Relaxed structures from a DFT study of these cases:
- an O vacancy with added H near the interface of monoclinic HfO2(001) on amorphous SiO2
- an O vacancy near the interface of monoclinic HfO2(001) on amorphous SiO2

They can include metastable forms and reference structures, such as a clean host or a free molecule. Learned potentials proposed many of the starting structures, and made any amorphous part.

A periodic cell (HHf50O177Si39, charge +1), relaxed in r2SCAN:
267
Lattice="11.4649 0 0 0.1224 11.5557 0 0 0 26.6217" pbc="T T T"
O 0.527 4.085 0.043
O 10.478 1.845 0.096
O 2.875 8.646 0.089
O 7.929 8.848 0.114
O 3.436 11.322 0.09
O 1.168 6.737 0.199
O 6.129 4.164 0.3
O 2.77 2.296 0.513
O 9.64 5.298 0.537
O 0.581 9.314 0.506
O 7.44 0.259 0.623
Hf 5.668 11.406 0.671
O 5.455 7.011 0.759
Hf 3.542 6.782 0.932
Hf 9.988 9.023 0.966
Hf 0.769 2.238 1.208
Hf 7.742 4.5 1.229
Hf 9.114 0.795 1.392
Hf 4.707 3.194 1.378
Hf 2.396 10.102 1.543
Hf 0.126 5.588 1.57
O 3.592 4.902 1.749
Hf 6.816 7.999 1.673
O 1.177 0.317 1.774
O 8.292 2.696 1.806
O 5.839 9.735 1.89
O 10.625 7.362 2.002
O 5.462 1.455 2.37
O 10.12 10.699 2.401
O 0.903 3.778 2.536
O 7.741 6.172 2.462
O 3.28 8.36 2.569
O 10.802 1.755 2.735
O 8.606 8.679 2.724
O 6.285 4.033 2.821
O 1.661 6.281 2.823
O 3.842 10.974 2.784
O 3.533 2.858 3.239
O 10.32 5.121 3.233
O 8.132 0.566 3.287
O 1.233 9.74 3.272
O 5.885 7.59 3.502
Hf 0.198 0.004 3.642
Hf 7.126 2.297 3.674
Hf 2.609 4.625 3.686
Hf 9.488 6.975 3.699
Hf 4.825 9.356 3.743
Hf 3.966 1.058 4.026
Hf 10.848 3.357 4.137
Hf 1.764 7.939 4.121
Hf 8.656 10.31 4.091
Hf 6.31 5.696 4.163
O 1.925 0.793 4.409
O 8.841 3.041 4.507
O 4.311 5.402 4.474
O 6.643 10.043 4.46
O 11.218 7.562 4.568
O 5.856 1.318 5.046
O 1.292 3.639 5.096
O 8.213 5.93 5.12
O 10.537 10.549 5.05
O 3.641 8.249 5.166
O 11.132 1.468 5.335
O 6.583 3.785 5.388
O 2.051 6.081 5.414
O 8.936 8.39 5.372
O 4.361 10.727 5.355
O 3.584 2.046 5.923
O 1.358 8.977 5.926
O 8.27 11.298 5.943
O 10.482 4.387 5.958
O 5.952 6.586 6.062
Hf 1.576 1.729 6.266
Hf 8.469 4.05 6.332
Hf 10.843 8.636 6.329
Hf 6.269 10.962 6.295
Hf 3.922 6.364 6.365
Hf 9.894 0.42 6.709
Hf 5.308 2.759 6.713
Hf 3.102 9.655 6.743
Hf 0.747 5.079 6.757
Hf 7.702 7.349 6.771
O 2.124 11.445 7.041
O 8.959 2.237 7.141
O 4.334 4.536 7.143
O 6.698 9.11 7.096
O 11.315 6.87 7.235
O 6.194 1.056 7.676
O 1.639 3.364 7.701
O 10.877 10.284 7.652
O 8.609 5.66 7.776
O 4.003 7.952 7.783
O 4.78 10.519 7.943
O 0.09 1.303 7.953
O 7.016 3.635 7.995
O 2.416 5.935 8.039
O 9.348 8.198 8.032
O 8.836 0.094 8.546
O 2.01 9.303 8.524
O 4.288 2.462 8.576
O 11.154 4.711 8.63
O 6.66 7.012 8.69
Hf 7.888 1.864 8.903
Hf 3.183 4.179 8.904
Hf 5.674 8.799 8.941
Hf 1.079 11.121 8.876
Hf 10.264 6.536 9.064
Hf 4.699 0.595 9.293
Hf 0.1 2.887 9.386
Hf 7.217 5.231 9.401
Hf 9.391 9.829 9.356
Hf 2.508 7.567 9.453
O 2.701 0.266 9.665
O 7.392 9.558 9.694
O 9.59 2.463 9.89
O 5.132 4.793 9.859
O 0.562 7.08 9.931
H 5.358 3.89 10.133
O 11.275 10.115 10.212
O 6.594 0.802 10.284
O 1.975 3.156 10.295
O 8.98 5.412 10.441
O 4.455 7.67 10.414
O 0.438 0.983 10.548
O 7.262 3.292 10.547
O 5.12 10.202 10.517
O 2.899 5.535 10.63
O 9.713 7.923 10.723
O 4.322 1.626 11.074
O 2.139 8.823 11.126
O 8.975 10.893 11.171
O 11.227 3.858 11.286
Hf 2.301 1.207 11.527
Hf 9.179 3.616 11.638
Hf 7.061 10.415 11.599
Hf 4.665 5.984 11.714
Hf 0.131 8.234 11.716
Hf 10.759 11.506 11.85
Hf 6.144 2.111 11.857
Hf 3.866 9.47 11.935
Hf 1.539 4.572 12.037
O 7.393 8.628 12.264
Hf 8.442 7.001 12.377
O 3.048 11.149 12.35
O 5.022 3.847 12.468
O 1.49 6.836 12.558
O 11.021 9.805 12.724
O 9.655 1.637 12.804
O 2.551 2.886 12.833
O 7.247 0.607 12.916
O 4.014 7.675 13.023
O 0.722 0.649 13.133
O 7.616 3.02 13.075
O 9.359 4.905 13.138
O 10.515 7.027 13.15
O 5.474 10.494 13.098
O 3.303 5.372 13.314
Si 4.008 3.1 13.538
O 4.797 1.58 13.605
Si 2.704 6.859 13.626
Si 8.279 1.659 13.682
O 0.498 4.753 13.681
Si 10.608 5.559 13.964
Si 5.048 0.03 14.265
O 8.117 6.963 14.345
O 1.616 9.826 14.269
Si 0.86 11.301 14.47
O 10.804 11.062 15.034
O 3.891 3.479 15.057
O 2.272 7.402 15.083
O 3.938 11.004 15.087
O 8.229 1.646 15.301
O 6.147 0.243 15.41
O 8.946 9.174 15.514
O 10.432 5.4 15.562
Si 1.592 8.808 15.55
O 1.553 0.425 15.712
Si 8.25 7.707 15.758
O 11.501 8.671 15.936
Si 10.339 9.822 15.99
Si 6.904 1.382 16.261
Si 2.918 11.12 16.324
O 6.02 2.745 16.421
O 6.784 7.86 16.396
Si 4.62 3.581 16.486
O 4.781 5.165 16.739
O 2.429 9.603 16.7
O 9.084 6.973 16.967
Si 10.288 5.904 17.095
O 3.558 2.975 17.528
O 10.22 10.381 17.482
O 3.451 0.325 17.572
O 0.203 6.604 17.57
O 4.596 7.711 17.646
O 7.204 0.789 17.729
Si 6.107 8.316 17.778
Si 4.231 6.146 17.916
O 6.345 9.903 17.863
O 2.655 5.986 18.127
O 10.027 4.753 18.246
Si 3.106 1.694 18.388
O 1.528 1.699 18.699
Si 7.042 11.077 18.735
Si 1.246 6.393 18.783
Si 10.078 10.605 19.066
O 5.03 5.642 19.227
O 6.687 7.69 19.172
O 8.483 10.69 19.387
O 10.755 0.391 19.458
O 1.401 7.75 19.628
O 4.006 1.734 19.709
Si 10.735 4.417 19.703
O 0.678 5.22 19.738
Si 0.403 1.488 19.853
O 10.785 9.385 19.871
O 5.948 11.36 19.887
O 11.044 2.862 19.964
Si 6.176 6.426 20.046
O 7.421 5.459 20.335
Si 0.761 8.945 20.481
O 1.834 10.17 20.457
Si 4.84 0.784 20.707
O 9.829 4.873 20.968
O 1.196 1.04 21.217
O 5.878 1.704 21.522
O 5.477 6.816 21.467
O 3.69 0.015 21.587
Si 8.354 5.018 21.579
Si 2.205 11.272 21.602
O 5.235 4.186 21.971
O 0.559 8.505 22.034
O 7.769 3.599 22.169
Si 6.266 3.001 22.378
Si 5.038 5.691 22.547
O 8.306 6.191 22.724
O 1.708 10.633 23.034
O 3.543 5.819 23.086
Si 0.746 9.345 23.402
O 6.059 2.485 23.911
O 5.992 5.817 23.852
Si 7.38 6.593 24.008
O 10.77 9.806 23.955
O 10.116 0.699 24.323
O 7.098 8.157 24.268
O 11.235 2.984 24.404
O 1.692 4.702 24.351
Si 3.211 5.178 24.544
O 8.269 10.408 24.497
O 3.523 1.427 24.584
O 1.335 8.408 24.585
O 10.684 5.495 24.756
Si 9.798 10.763 24.797
Si 4.799 2.432 24.897
O 4.118 3.886 24.937
Si 0.321 4.362 25.053
Si 11.08 1.613 25.195
O 8.116 6.017 25.344
Si 7.262 9.411 25.293
O 1.113 1.071 25.673
O 3.45 6.228 25.695
O 5.929 10.197 25.717
Si 9.669 6.209 25.782
Si 2.749 1.092 25.971
O 10.124 7.721 26.007
Si 1.376 8.221 26.182
O 5.204 1.828 26.372
O 9.963 10.771 26.42

A periodic cell (HHf50O177Si39, charge +1), relaxed in r2SCAN:
267
Lattice="11.4649 0 0 0.1224 11.5557 0 0 0 26.6217" pbc="T T T"
O 0.53 4.087 0.04
O 10.482 1.848 0.094
O 2.879 8.649 0.084
O 7.931 8.849 0.11
O 3.439 11.326 0.086
O 1.172 6.739 0.195
O 6.133 4.165 0.301
O 2.772 2.3 0.508
O 9.643 5.302 0.534
O 0.586 9.317 0.503
O 7.445 0.264 0.619
Hf 5.673 11.411 0.666
O 5.461 7.011 0.755
Hf 3.546 6.784 0.928
Hf 9.991 9.027 0.959
Hf 0.772 2.241 1.207
Hf 7.745 4.504 1.228
Hf 9.118 0.8 1.388
Hf 4.708 3.195 1.373
Hf 2.401 10.106 1.538
Hf 0.13 5.589 1.564
O 3.595 4.905 1.746
Hf 6.819 8.001 1.67
O 1.181 0.322 1.772
O 8.298 2.703 1.806
O 5.843 9.736 1.886
O 10.632 7.364 1.994
O 5.466 1.46 2.365
O 10.124 10.705 2.396
O 0.905 3.782 2.535
O 7.745 6.174 2.464
O 3.284 8.364 2.561
O 10.806 1.761 2.736
O 8.613 8.681 2.715
O 6.288 4.038 2.826
O 1.666 6.283 2.814
O 3.846 10.977 2.782
O 3.532 2.86 3.229
O 10.325 5.124 3.23
O 8.135 0.573 3.28
O 1.239 9.746 3.269
O 5.887 7.588 3.501
Hf 0.209 0.015 3.644
Hf 7.135 2.305 3.675
Hf 2.604 4.622 3.679
Hf 9.495 6.975 3.683
Hf 4.83 9.359 3.737
Hf 3.97 1.065 4.023
Hf 10.847 3.362 4.147
Hf 1.761 7.943 4.104
Hf 8.668 10.319 4.077
Hf 6.312 5.695 4.169
O 1.933 0.8 4.408
O 8.842 3.052 4.515
O 4.31 5.399 4.47
O 6.654 10.039 4.452
O 11.219 7.57 4.558
O 5.864 1.325 5.038
O 10.547 10.551 5.044
O 1.293 3.64 5.101
O 8.22 5.943 5.123
O 3.634 8.249 5.151
O 11.141 1.472 5.336
O 6.595 3.801 5.4
O 2.034 6.078 5.404
O 8.942 8.398 5.36
O 4.373 10.724 5.353
O 3.592 2.059 5.912
O 1.36 8.967 5.923
O 8.281 11.303 5.925
O 10.481 4.393 5.969
O 5.95 6.604 6.069
Hf 1.587 1.745 6.279
Hf 3.887 6.364 6.334
Hf 10.855 8.625 6.329
Hf 6.286 10.967 6.284
Hf 8.474 4.051 6.358
Hf 9.911 0.41 6.702
Hf 5.317 2.759 6.715
Hf 7.728 7.369 6.723
Hf 3.098 9.658 6.73
Hf 0.759 5.062 6.787
O 2.127 11.442 7.028
O 8.973 2.226 7.131
O 6.703 9.122 7.114
O 4.386 4.57 7.154
O 11.298 6.863 7.241
O 10.881 10.262 7.648
O 6.2 1.045 7.661
O 1.652 3.366 7.716
O 8.522 5.68 7.814
O 4.033 7.942 7.769
O 4.762 10.541 7.944
O 0.1 1.293 7.95
O 7.022 3.588 8.011
O 2.435 5.932 8.035
O 9.308 8.182 8.029
H 5.67 6.581 8.31
O 8.828 0.06 8.524
O 4.285 2.463 8.547
O 2.031 9.304 8.516
O 11.13 4.705 8.631
O 6.495 6.961 8.654
Hf 7.925 1.838 8.906
Hf 1.09 11.122 8.876
Hf 3.322 4.229 8.978
Hf 5.616 8.927 8.96
Hf 10.234 6.52 9.073
Hf 4.696 0.639 9.293
Hf 0.16 2.894 9.38
Hf 9.391 9.81 9.361
Hf 7.166 5.081 9.517
Hf 2.497 7.562 9.46
O 2.703 0.277 9.658
O 7.382 9.496 9.713
O 9.633 2.443 9.875
O 5.13 4.929 9.864
O 0.54 7.089 9.922
O 11.269 10.128 10.2
O 6.597 0.828 10.266
O 2.025 3.186 10.305
O 4.444 7.763 10.396
O 0.455 0.99 10.548
O 8.966 5.411 10.483
O 5.127 10.267 10.526
O 7.35 3.273 10.562
O 2.865 5.602 10.638
O 9.702 7.926 10.711
O 4.317 1.63 11.075
O 2.115 8.826 11.126
O 8.966 10.907 11.148
O 11.257 3.853 11.28
Hf 2.307 1.21 11.537
Hf 4.709 5.922 11.65
Hf 7.06 10.421 11.616
Hf 9.236 3.583 11.654
Hf 0.126 8.223 11.72
Hf 6.133 2.157 11.827
Hf 10.759 11.506 11.837
Hf 3.859 9.455 11.923
Hf 1.563 4.583 12.047
O 7.435 8.652 12.295
O 3.039 11.142 12.339
Hf 8.431 6.986 12.377
O 5.025 3.856 12.485
O 1.482 6.846 12.576
O 11.004 9.803 12.709
O 9.642 1.633 12.799
O 2.554 2.881 12.848
O 7.227 0.62 12.894
O 4.021 7.682 13.004
O 0.708 0.643 13.134
O 7.607 3.027 13.076
O 10.502 7.01 13.14
O 5.468 10.487 13.099
O 9.373 4.873 13.154
O 3.304 5.369 13.291
Si 4.01 3.103 13.55
O 4.8 1.587 13.6
Si 2.727 6.862 13.61
Si 8.258 1.661 13.673
O 0.505 4.746 13.681
Si 10.615 5.548 13.967
Si 5.042 0.035 14.255
O 8.101 6.925 14.343
O 1.611 9.82 14.258
Si 0.848 11.29 14.467
O 10.794 11.038 15.031
O 3.895 3.49 15.066
O 2.3 7.4 15.075
O 3.925 11.023 15.076
O 8.223 1.636 15.292
O 6.142 0.236 15.404
Si 1.603 8.797 15.537
O 8.952 9.136 15.502
O 10.448 5.401 15.566
O 1.533 0.416 15.713
Si 8.238 7.679 15.752
O 11.511 8.647 15.922
Si 10.341 9.789 15.981
Si 6.901 1.372 16.256
Si 2.909 11.121 16.317
O 6.021 2.737 16.424
O 6.774 7.854 16.389
Si 4.626 3.58 16.494
O 2.432 9.599 16.689
O 4.794 5.162 16.755
O 9.061 6.942 16.968
Si 10.281 5.891 17.099
O 3.56 2.974 17.532
O 10.217 10.339 17.476
O 3.441 0.323 17.568
O 0.181 6.608 17.591
O 4.588 7.708 17.648
O 7.207 0.778 17.722
Si 6.102 8.311 17.772
Si 4.224 6.145 17.92
O 6.342 9.897 17.86
O 2.644 5.981 18.113
O 10.025 4.731 18.241
Si 3.102 1.691 18.385
O 1.525 1.704 18.696
Si 7.044 11.068 18.73
Si 1.24 6.379 18.786
Si 10.08 10.584 19.056
O 5.009 5.65 19.243
O 6.685 7.683 19.165
O 10.761 0.372 19.435
O 8.486 10.679 19.38
O 1.403 7.727 19.643
O 4.003 1.724 19.706
Si 10.733 4.399 19.699
O 0.681 5.193 19.731
Si 0.398 1.475 19.844
O 10.786 9.371 19.872
O 5.953 11.357 19.885
O 11.03 2.843 19.969
Si 6.172 6.426 20.045
O 7.415 5.453 20.329
Si 0.761 8.93 20.483
O 1.838 10.152 20.456
Si 4.841 0.777 20.702
O 9.827 4.868 20.96
O 1.192 1.024 21.207
O 5.873 1.702 21.52
O 5.487 6.82 21.473
O 3.691 0.005 21.582
Si 8.352 5.014 21.571
Si 2.206 11.26 21.595
O 5.237 4.186 21.971
O 0.555 8.498 22.037
O 7.769 3.595 22.163
Si 6.266 2.999 22.372
Si 5.042 5.692 22.547
O 8.306 6.186 22.717
O 1.71 10.628 23.03
O 3.546 5.82 23.084
Si 0.746 9.343 23.4
O 6.062 2.484 23.907
O 5.994 5.817 23.854
Si 7.383 6.593 24.002
O 10.773 9.809 23.955
O 10.117 0.703 24.321
O 1.698 4.7 24.349
O 7.102 8.158 24.263
O 11.236 2.987 24.402
Si 3.215 5.179 24.542
O 8.27 10.41 24.494
O 3.525 1.43 24.58
O 1.336 8.407 24.583
O 10.69 5.499 24.754
Si 9.799 10.766 24.793
Si 4.802 2.433 24.892
O 4.123 3.888 24.937
Si 0.324 4.364 25.049
Si 11.082 1.615 25.192
O 8.121 6.019 25.338
Si 7.264 9.411 25.288
O 1.115 1.073 25.67
O 3.453 6.23 25.692
O 5.932 10.199 25.714
Si 9.672 6.213 25.778
Si 2.751 1.095 25.967
O 10.127 7.724 26.003
Si 1.379 8.223 26.179
O 5.207 1.829 26.367
O 9.965 10.774 26.416

A periodic cell (HHf50O177Si39, net moment 1 μB), relaxed in r2SCAN:
267
Lattice="11.4649 0 0 0.1224 11.5557 0 0 0 26.6217" pbc="T T T"
O 10.49 1.837 0.103
O 0.53 4.084 0.051
O 2.874 8.647 0.084
O 7.934 8.839 0.112
O 3.447 11.325 0.088
O 1.167 6.735 0.199
O 6.149 4.168 0.301
O 2.775 2.3 0.509
O 9.641 5.3 0.529
O 0.582 9.314 0.511
O 7.449 0.259 0.617
Hf 5.675 11.408 0.689
O 5.452 7.022 0.752
Hf 3.542 6.785 0.948
Hf 9.991 9.021 0.978
Hf 0.776 2.239 1.223
Hf 7.756 4.496 1.243
Hf 9.119 0.791 1.403
Hf 4.724 3.197 1.387
Hf 2.405 10.102 1.548
Hf 0.129 5.588 1.583
O 3.609 4.903 1.747
Hf 6.819 7.992 1.681
O 1.189 0.319 1.774
O 8.307 2.692 1.809
O 5.859 9.737 1.894
O 10.627 7.358 2.002
O 5.471 1.451 2.363
O 10.127 10.695 2.399
O 0.91 3.778 2.544
O 7.746 6.17 2.465
O 3.289 8.361 2.562
O 10.812 1.752 2.742
O 8.612 8.674 2.728
O 6.293 4.026 2.823
O 1.677 6.281 2.813
O 3.856 10.973 2.778
O 3.543 2.86 3.233
O 10.326 5.122 3.235
O 8.135 0.562 3.283
O 1.245 9.743 3.269
O 5.884 7.586 3.496
Hf 0.214 0.009 3.655
Hf 7.141 2.3 3.691
Hf 2.618 4.627 3.696
Hf 9.493 6.977 3.716
Hf 4.835 9.359 3.75
Hf 3.973 1.061 4.034
Hf 1.773 7.94 4.125
Hf 8.666 10.309 4.101
Hf 10.857 3.359 4.159
Hf 6.319 5.694 4.176
O 1.937 0.793 4.41
O 8.853 3.041 4.51
O 4.321 5.398 4.473
O 6.655 10.029 4.468
O 11.227 7.567 4.561
O 5.866 1.323 5.04
O 10.548 10.557 5.047
O 1.311 3.642 5.102
O 8.223 5.933 5.121
O 3.645 8.256 5.155
O 11.15 1.473 5.341
O 6.598 3.793 5.386
O 2.059 6.084 5.404
O 8.95 8.392 5.383
O 4.375 10.732 5.353
O 3.594 2.051 5.911
O 1.362 8.98 5.918
O 8.281 11.313 5.928
O 10.498 4.385 5.965
O 5.958 6.605 6.054
Hf 1.593 1.746 6.291
Hf 10.854 8.625 6.344
Hf 6.281 10.962 6.306
Hf 8.477 4.064 6.354
Hf 3.924 6.365 6.374
Hf 9.911 0.419 6.71
Hf 5.318 2.763 6.725
Hf 3.106 9.657 6.749
Hf 0.777 5.069 6.785
Hf 7.699 7.349 6.801
O 2.143 11.456 7.047
O 8.985 2.241 7.137
O 4.365 4.545 7.141
O 6.735 9.139 7.128
O 11.31 6.86 7.23
O 10.882 10.282 7.646
O 6.208 1.049 7.668
O 1.65 3.361 7.718
O 8.595 5.657 7.777
O 4.01 7.961 7.761
O 4.781 10.522 7.94
O 0.102 1.293 7.957
O 7.013 3.613 7.986
O 2.436 5.935 8.018
O 9.352 8.201 8.051
O 8.81 0.071 8.522
O 2.004 9.31 8.506
O 4.28 2.448 8.553
O 11.155 4.719 8.633
O 6.664 7.039 8.687
Hf 7.916 1.879 8.89
Hf 1.092 11.115 8.881
Hf 3.324 4.242 8.994
Hf 5.652 8.804 8.963
Hf 10.228 6.52 9.064
Hf 4.695 0.613 9.283
Hf 0.179 2.903 9.38
Hf 9.379 9.836 9.361
Hf 7.077 5.214 9.453
Hf 2.491 7.545 9.46
O 2.713 0.255 9.68
O 7.398 9.494 9.795
O 9.65 2.44 9.87
O 5.097 4.916 9.854
O 0.49 7.157 9.92
O 11.243 10.137 10.207
O 6.598 0.819 10.266
O 2.041 3.179 10.316
O 4.385 7.798 10.381
O 7.36 3.258 10.515
O 8.957 5.437 10.466
O 5.14 10.266 10.515
O 0.474 0.994 10.553
O 2.773 5.662 10.585
O 9.645 7.928 10.782
O 4.341 1.634 11.083
O 2.081 8.875 11.117
O 8.96 10.962 11.148
O 11.264 3.881 11.259
Hf 2.331 1.2 11.544
Hf 7.024 10.581 11.528
Hf 9.233 3.616 11.585
Hf 4.771 5.88 11.674
Hf 0.12 8.258 11.731
Hf 6.141 2.249 11.807
Hf 10.759 11.542 11.832
Hf 3.837 9.438 11.891
Hf 1.611 4.604 12.018
Hf 8.481 6.884 12.293
O 3.088 11.155 12.385
O 7.53 8.779 12.472
O 5.044 3.825 12.596
O 1.471 6.885 12.569
O 10.992 9.847 12.721
O 9.654 1.659 12.806
O 2.553 2.874 12.849
O 7.211 0.705 12.869
O 0.714 0.64 13.137
O 7.645 3.097 13.056
O 9.368 4.968 13.085
O 3.977 7.792 13.088
O 5.533 10.463 13.093
O 10.518 7.061 13.192
O 3.292 5.404 13.291
H 7.078 8.72 13.325
O 4.763 1.54 13.64
Si 3.992 3.045 13.585
O 0.507 4.755 13.649
Si 2.715 6.895 13.604
Si 8.263 1.721 13.654
Si 10.638 5.571 13.939
Si 5.167 11.55 14.248
O 8.042 6.969 14.287
O 1.593 9.795 14.266
Si 0.851 11.274 14.458
O 3.823 3.457 15.093
O 2.25 7.366 15.095
O 3.972 10.92 15.099
O 10.808 11.044 15.067
O 8.202 1.675 15.276
O 6.163 0.209 15.386
O 10.427 5.362 15.534
Si 1.583 8.774 15.544
O 8.944 9.127 15.497
O 1.578 0.404 15.678
Si 8.232 7.663 15.721
O 11.491 8.638 15.944
Si 10.332 9.785 15.986
Si 6.887 1.366 16.234
Si 2.924 11.084 16.303
O 5.982 2.714 16.416
O 6.772 7.857 16.373
Si 4.589 3.562 16.497
O 2.406 9.583 16.701
O 4.775 5.144 16.75
O 9.041 6.901 16.929
Si 10.265 5.855 17.063
O 10.18 10.321 17.486
O 3.444 0.311 17.552
O 3.542 2.971 17.563
O 0.157 6.579 17.568
O 4.582 7.699 17.627
O 7.2 0.773 17.706
Si 6.093 8.305 17.756
Si 4.206 6.139 17.903
O 6.326 9.892 17.854
O 2.626 5.987 18.102
O 10.011 4.699 18.214
Si 3.081 1.667 18.377
O 1.5 1.666 18.676
Si 7.026 11.07 18.717
Si 1.214 6.367 18.766
Si 10.051 10.572 19.063
O 4.984 5.65 19.233
O 6.67 7.674 19.15
O 10.735 0.358 19.442
O 8.457 10.677 19.387
O 1.358 7.713 19.63
O 3.958 1.702 19.715
Si 10.716 4.379 19.677
O 0.663 5.175 19.709
Si 0.383 1.454 19.836
O 10.755 9.362 19.887
O 5.933 11.361 19.87
O 11.021 2.827 19.96
Si 6.151 6.42 20.034
O 7.392 5.443 20.311
Si 0.734 8.915 20.485
O 1.816 10.133 20.451
Si 4.818 0.766 20.701
O 9.805 4.856 20.931
O 1.183 1.007 21.197
O 5.844 1.7 21.515
O 5.471 6.816 21.463
Si 8.334 5.008 21.552
Si 2.192 11.24 21.591
O 3.801 11.533 21.581
O 5.224 4.188 21.972
O 0.544 8.48 22.04
O 7.752 3.588 22.145
Si 6.249 2.995 22.37
Si 5.035 5.695 22.55
O 8.297 6.188 22.689
O 1.697 10.612 23.024
O 3.543 5.827 23.094
Si 0.733 9.329 23.405
O 6 5.824 23.843
O 6.061 2.478 23.903
O 10.758 9.801 23.946
Si 7.391 6.6 23.99
O 10.124 0.695 24.327
O 7.108 8.163 24.257
O 11.234 2.982 24.414
O 1.705 4.679 24.356
O 8.267 10.412 24.5
O 3.529 1.433 24.586
Si 3.216 5.179 24.554
O 1.326 8.401 24.588
O 10.705 5.499 24.755
Si 9.797 10.761 24.801
Si 4.807 2.434 24.901
O 4.139 3.894 24.929
Si 0.329 4.357 25.063
Si 11.088 1.607 25.204
O 8.139 6.019 25.311
Si 7.263 9.41 25.299
O 1.123 1.062 25.664
O 3.447 6.229 25.702
O 5.931 10.194 25.723
Si 9.682 6.214 25.778
Si 2.756 1.094 25.975
O 10.134 7.726 26.002
Si 1.373 8.219 26.189
O 5.215 1.834 26.372
O 9.968 10.764 26.419
